First-principles data

compound, space group, case, method, remark, result, measured
tetragonal Ru₂TaTi, "P4/mmm, tetragonal", "(110) surface, 6.5 Å slab", PET-OMat-S (machine-learned potential), -, E_surf 2.28 J m-2, -
orthorhombic ordered Hf₀.₅Ti₀.₅O₂, "Pmc2₁, orthorhombic", -, GGA-PBEsol, -, V/N 18.3 Å³ per atom, -
trigonal N₄Nb₂TiV, "P3̄m1, trigonal", "Nb_V⁰, 32-atom simulation cell, with respect to the elemental phases", GGA-PBE, doubtful: it includes the strain energy of another functional's geometry, defect formation energy 0.35 eV, -
In₃ScTe₄, -, "(100) surface slab, thickness ≈ 8 Å, Se substituted for the outermost Te", PW91, -, E_vac − E_VBM 5.49 eV, -
orthorhombic SSn, "Pnma, orthorhombic", "(110) surface, 3.8 Å slab", HSE06@PBE, -, E_vac − E_VBM 5.52 eV, "SSn (Pnma): ionisation energy 4.71 eV (single crystal, 300 K, XPS)"
rhombohedral O₆TeY₂, "R3̄, rhombohedral", "Hᵢ⁰, supercell of 36 atoms", r2SCANh, -, calculated largest energy gap near the Fermi level 2.276 eV; calculated highest occupied to lowest unoccupied eigenvalue gap 1.304 eV; net spin magnetization integrated over the cell 1 μ_B; largest local magnetic moment (spin contribution) 0.219 μ_B, -
CuP2, P21/c, "Ag substituting for Cu, 1 in 8", GGA-PBEsol, -, "a 5.790 Å; lattice parameter b 4.795 Å; cell parameter along the c axis 7.477 Å; doped-site bond distance d_avg, averaged over the 5 nearest neighbours 2.492 Å; atomic volume change ΔΩ/Ω0 2.163 %", -
cubic CNb, "F4̄3m, cubic", "(110) surface, 5.1 Å slab", r²SCAN, -, electron work function 3.84 eV, CNb (Fm-3m): work function 4.02 eV (298 K)
orthorhombic PtSi₂Ti, "Pmn2₁, orthorhombic", "(100) surface, 8.1 Å slab", PW91, -, calculated VBM–CBM gap 0.00 eV, -
bcc In, -, "(110) surface, 15.7 Å slab", PW91, doubtful: it includes the strain energy of another functional's geometry, E_surf 0.24 J m-2, In (I4/mmm): mean surface energy 0.63 J/m² (generally measured just below melting point)
triclinic AsGa₆In₆P₂Sb₉, "P1, triclinic", -, r²SCAN, -, ΔHf -0.25 eV atom⁻¹, -
InAl2GaO6, R3, "Ge substituting for In, 1 in 4", GGA-PBE, -, "a 5.057 Å; cell parameter along the c axis 13.48 Å; doped-site bond distance d_avg, averaged over the 6 nearest neighbours 2.134 Å; atomic volume change ΔΩ/Ω0 -0.563 %", -
hexagonal S₂Se₂VW, "P6̄m2, hexagonal", -, PBE+D3(BJ), -, D(E) averaged from about 0.4 eV below to about 0.4 eV above EF 0.276 states/eV per atom; electron spin polarization in an energy window around EF -9.70 %; largest local magnetic moment (spin contribution) 0.771 μ_B, -
Hf3SnGe2Si2O16, C2, -, SevenNet-l3i5 (machine-learned potential), -, transverse acoustic velocity vT in polycrystalline form 3.169 km/s; θD from the mean sound velocity 487.1 K, -
orthorhombic Ge₂Si₂TaTi, "F222, orthorhombic", -, LDA, doubtful: it includes the strain energy of another functional's geometry, ΔHf -0.49 eV atom⁻¹, -
trigonal CdSSeZn, "P3m1, trigonal", "(112̄0) surface, 6.2 Å slab", PW91, -, E_vac − E_VBM 6.06 eV, -